Computed values

In2Se in P-3m1, neutral Se vacancy, Se-rich by r2SCAN+rVV10 → E_f 2.02 eV
Sr3MoO6 in R-3, neutral O vacancy, O-rich by r2SCAN meta-GGA → E_f 5.19 eV